Simulation summary

LDA gives Y$_2$PdAg (space group P4/mmm) a volume of 21.1 Å3/atom.
SevenNet-0+D3(BJ) (machine-learned potential) gives RhAlI$_6$ (space group C2) a heat of formation of -0.81 eV/atom.
PET-MAD-S 1.6 (machine-learned potential) predicts that HfSi$_5$C$_4$Ge$_2$ (space group P3m1) (remark: without LO-TO splitting) has a highest phonon wavenumber at q = 0 (without LO–TO splitting) of 849 cm^-1.
SevenNet-0 (machine-learned potential) gives Na$_2$CdPbO$_4$ (space group I$\bar{4}$2m) a volume of 17.4 Å3/atom.
M11-L predicts that BaBi2ZrO6 (space group R-3) (at 1.5 GPa) has a calculated minimum vertical band gap of 2.998 eV.
HSE06 gives Cd$_2$HgZn$_3$O$_6$ (space group P3m1) a calculated minimum vertical band gap of 0.564 eV and a harmonic mean of the directional hole effective masses of 0.747 m0.
r2SCAN predicts that ZrMo$_3$Ga$_2$C$_2$ (space group P3m1) has an electron-phonon resistivity at 300 K of 52.8 μΩ cm.
MS2 gives AcAgOS (space group P4/nmm) a volume of 19.5 Å3/atom.